| Compound | Space group | Theory | Modulus of rigidity (G) [GPa] | E [GPa] |
|---|---|---|---|---|
| Lu2MoTc3 | P63/mmc | DFT (r2SCAN) | 40 | 111 |
| Mn₃Li₄O₇ | P1̄ | r²SCAN+U | 71 | 176 |
| Al₁₃La₁₆ | P6̄2m | DFT (r2SCAN) | 28 | 69 |
| CeB4 | P4/mbm | DFT (r2SCAN) | 176 | 398 |
| AgCu₁₇Sc | R3m | DFT (r2SCAN) | 47 | 126 |
| ScVGe | I4/mmm | r²SCAN+rVV10 | 57 | 143 |
| Cu8Ge | I4/mmm | DFT (r2SCAN) | 47 | 129 |
| MoCr₇Ba₂₄O₄₈ | Cm | DFT (r2SCAN) | 16 | 41 |